We ran GGA-PBEsol on CaRu$_{2}$ZrO$_{6}$ (R32) (external pressure of 5 GPa) and found that its volume strain ε$_{V}$ is -2.429 %. When La2NiZnS6 (R-3) (at 2 GPa) is calculated with GGA-PBE, the volume strain ε$_{V}$ is -2.437 %. We ran GGA-PBEsol on Bh-ordered CoPt (external pressure of 4 GPa) and found that its volume strain ε$_{V}$ is -1.507 %. We ran GGA-PBE on NbSiC$_{2}$ (P6$_{3}$mc) (external pressure of 12 GPa) and found that its volume strain ε$_{V}$ is -5.492 %. We ran GGA-PBE on CdSnSSe (P4/mmm) (external pressure of 3 GPa) and found that its volume strain ε$_{V}$ is -4.580 %. We ran GGA-PBEsol on Pb2SSe (R-3m) (at 4.5 GPa) and found that its volume strain ε$_{V}$ is -6.665 %. We ran PBE+D3(BJ) on Rb$_{5}$PI$_{2}$ (P4/mmm) (external pressure of 1 GPa) and found that its volume strain ε$_{V}$ is -11.23 %. When Cu$_{2}$CoSn (Fm$\bar{3}$m) (external pressure of 8 GPa) is calculated with r²SCAN, the volume strain ε$_{V}$ is -4.933 %. We ran r²SCAN on sigma-Ta$_{2}$Al (external pressure of 2.5 GPa) and found that its volume strain ε$_{V}$ is -1.302 %. We ran GGA-PBEsol on InBP2 (R3m) (at 3 GPa) and found that its volume strain ε$_{V}$ is -3.507 %. When In$_{5}$Cl$_{9}$ (R$\bar{3}$c) (external pressure of 6 GPa) is calculated with GGA-PBEsol, the volume strain ε$_{V}$ is -17.14 %. When Cs$_{2}$SnClI$_{5}$ (I4mm) (external pressure of 1 GPa) is calculated with GGA-PBE, the volume strain ε$_{V}$ is -9.662 %. We ran r²SCAN on ZnHgSSe (P3m1) (external pressure of 0.5 GPa) and found that its volume strain ε$_{V}$ is -0.809 %. When RuCoSi$_{4}$ (R$\bar{3}$m) (external pressure of 2.5 GPa) is calculated with GGA-PBEsol, the volume strain ε$_{V}$ is -1.292 %. We ran GGA-PBEsol on Y$_{2}$InGaO$_{6}$ (P$\bar{6}$m2) (external pressure of 8 GPa) and found that its volume strain ε$_{V}$ is -4.341 %. When trigonal tellurium (P3$_{1}$21) (external pressure of 4.5 GPa) is calculated with PBE+D3(BJ), the volume strain ε$_{V}$ is -8.725 %. We ran GGA-PBE on Ru$_{2}$Nb$_{3}$N$_{5}$ (R$\bar{3}$m) (external pressure of 6 GPa) and found that its volume strain ε$_{V}$ is -2.221 %. We ran GGA-PBE on Cd$_{5}$Se$_{2}$Te$_{3}$ (I$\bar{4}$m2) (external pressure of 1 GPa) and found that its volume strain ε$_{V}$ is -2.394 %. We ran GGA-PBE on Nb5Si3 (P63/mcm) (at 2 GPa) and found that its volume strain ε$_{V}$ is -1.049 %. We ran PBE+D3(BJ) on Ga2TeSe (P-6m2) (at 3 GPa) and found that its volume strain ε$_{V}$ is -7.695 %. When tripotassium antimonide (P6$_{3}$/mmc) (external pressure of 1 GPa) is calculated with r²SCAN, the volume strain ε$_{V}$ is -6.363 %. When Al$_{2}$NP (P3m1) (external pressure of 1.5 GPa) is calculated with DFT-LDA, the volume strain ε$_{V}$ is -1.209 %. We ran GGA-PBEsol on Sn$_{2}$Si$_{3}$CGe$_{4}$ (R3m) (external pressure of 4 GPa) and found that its volume strain ε$_{V}$ is -4.915 %. When SnWO$_{5}$ (I4mm) (external pressure of 20 GPa) is calculated with GGA-PBEsol, the volume strain ε$_{V}$ is -21.54 %.